Crystal  Case  Theory  Remark  Fermi level, counted upwards from the conduction band minimum, at which the ion takes two electrons and parts into a neutral O vacancy and a distant ion (charge +1) [eV]
Cl on O's site in amorphous InGaZnO4 of low density (4.75 g/cm³)  at an O site originally bonded to Ga at 1.83 Å, Zn at 2.00 Å, In at 2.06 Å  HSE06 (relaxed in HSE06)  a learned potential made the glass; not checked against measurements; one site in one model  -0.02
Cl on O's site in amorphous In-Ga-Zn oxide (In:Ga:Zn = 10:1:1)  at an O site originally bonded to Ga at 1.86 Å, In at 2.18 Å, In at 2.24 Å, In at 2.28 Å  DD-PBE0  a learned potential made the glass; not checked against measurements; one site in one model; includes a lasting rearrangement of the glass  0.37